Calculated properties

| Crystal | Case | Functional | Remark | Energy released per atom on forming the adsorbed cluster from free gas-phase atoms (positive if exothermic) [eV] |
|---|---|---|---|---|
| SiO2(101)-supported Nb_5 (α-cristobalite phase, 2.4 –OSiMe3 and 2.4 –OH per nm² of surface) | most stable configuration found, no reaction with the surface | PBEsol | the same calculation in r2SCAN+rVV10 missed its lab check; may include a change of the surface itself; an atom lies within the surface; rests on an intact structure that is metastable against reacting with the surface; the program warned about an electronic state | 4.80 |
| Ni_2 cluster on β-Si3N4(10-10) with 4.5 NH2 and 4.5 NH groups per nm² | most stable configuration found, no reaction with the surface | rev-vdW-DF2 | the same calculation in r2SCAN+rVV10 missed its lab check; may include a change of the surface itself; an atom lies within the surface; a lower flat form between the capping groups may have been missed; rests on an intact structure that is metastable against reacting with the surface; the program warned about an electronic state | 2.42 |
| 2-atom niobium nucleus on the clean α-Al2O3(0001) surface | most stable configuration found, no reaction with the surface | PBEsol | the same calculation in r2SCAN+rVV10 missed its lab check; the program warned about an electronic state | 4.49 |
| Nb5/Ir(111) | most stable configuration found, no reaction with the surface | PBEsol | the same calculation in r2SCAN+rVV10 missed its lab check; the program warned about an electronic state | 7.52 |
| Sn_2 cluster on 1L-WS2 | most stable configuration found, no reaction with the surface | PBEsol | the same calculation in r2SCAN+rVV10 missed its lab check; the program warned about an electronic state | 1.99 |
| a 3-atom Pt cluster on bare C54-TiSi2(001) | lowest form found, including any reaction with the surface | PBEsol | the same calculation in r2SCAN+rVV10 missed its lab check; may include a change of the surface itself; it reacts with the surface, and a lower structure may well be missing; the program warned about an electronic state; the thin slab distorts; the surface is metastable, as it has a lower form | 7.37 |
| Nb6/Cu(100) | most stable configuration found, no reaction with the surface | PBEsol | the same calculation in r2SCAN+rVV10 missed its lab check; the program warned about an electronic state | 6.46 |
| 2-atom Nb cluster on bare Ta-terminated θ-TaN(0001) | most stable configuration found, no reaction with the surface | PBEsol | the same calculation in r2SCAN+rVV10 missed its lab check; the program warned about an electronic state | 7.18 |